Calculated properties

rev-vdW-DF2+U+SOC predicts that GdIr2Si2 (I4/mmm) (ε_biax = +1% in the (001) plane) has a near-Fermi-level density of states (DOS, window half-width ≈ 0.4 eV) of 0.346 states/eV per atom, a maximum atom-resolved spin moment of 6.876 μ_B and a maximum magnitude of the site-projected orbital moment of 0.001 μ_B.